We ran r2SCAN-D4//ωB97X-D3(BJ) on the product complex of the gas-phase ligand exchange Ni(CH2CHCH2)Cp + SiH2Cl2 → NiCpCl + SiH2ClCH2CHCH2 (singlet state) (remark: not checked against measurements) and found that its 298 K enthalpy referenced to the isolated reactants is -19.6 kJ mol⁻¹.